Calculated properties

formula; symmetry; system; functional; remark; result
CIn2NTi6; Fm-3m; -; PBEsol; -; "longitudinal acoustic velocity (polycrystalline average) 6.564 km s⁻¹; transverse sound velocity vt of the polycrystalline aggregate 3.537 km s⁻¹; θD^el 481.6 K"
MgS4V2; C2/m; fixed MgV2Se4 cell; HISS; -; theoretical band-gap energy 1.8 eV
FeGaRhZr; F-43m; pressure: 3 GPa; r²SCAN; doubtful: the gap is so narrow that the bands may be crossed or inverted; theoretical direct gap Eg,dir 0.042 eV
Ga2Ru; Fddd; pressure: 1.5 GPa; HSE06; -; "longest Ru bond length in the first coordination shell 2.732 Å; (V − V0)/V0 -0.810 %"
C2SbSiZr4; P-6m2; -; MACE-MPA-0 (machine-learned potential); -; "GH 81.54 GPa; Young's modulus E in the Hill approximation 207.6 GPa; elastic stiffness constant C11 244.7 GPa; elastic stiffness constant C12 96.56 GPa; elastic stiffness constant C13 108.6 GPa; elastic stiffness constant C33 255.9 GPa"
CGe4Si; P3m1; uniaxial strain ∥ [1-100]: +2.25%; LDA; -; minimum optical phonon frequency ω_min at the Γ point (imaginary modes negative) 67.74 cm^-1
AlB2GaSb4; Pmm2; +2% equibiaxial strain in (001); AM05; -; "strain energy 6.734 meV atom⁻¹; half-trace of the in-plane stress tensor (compression negative) 2.310 GPa"
F6K2MgZn; Fm-3m; -; rSCAN; -; theoretical band-gap energy 6.5 eV